We ran PBEsol ΔSCF on r2SCAN+rVV10 geometries on a surface Ni atom (bonded to 9 Ni, and to C of the adsorbate; 0.1 Å above the adsorbate-free surface's top heavy atom; one of 4 alike) beside the adsorbed product of the step CoCp(CO)2 → Co(C5H5)(CO)* + CO* on bare Ni(111) (coverage 1.20 per nm²) (remark: its lab check passed, but had no case like this; the product may have lower forms; about the mean of a spin-split line) and found that its Ni 2p3/2 CLS relative to the substrate component is 0.04 eV.